Calculated properties

Within optB88-vdW//rev-vdW-DF2, the CH4* → CH3* + H* step on ruthenium/silicon-terminated CsCl-type RuSi(110) (remark: not checked against measurements) is found to have an energy of reaction with all species adsorbed separately of 0.59 eV.
Within HSE06-D3(BJ)//r2SCAN+rVV10, the etch step (*Si)GeF3 + F(g) → *Si• + GeF4(g) (F• breaking the last Ge-Si back bond, from the Ge side) on Si(111), with one H on each top Si atom (1.15 nm² cell) (remark: not checked against measurements) is found to have a reaction energy ΔE = E(separated products) − E(separated reactants) of -1.97 eV.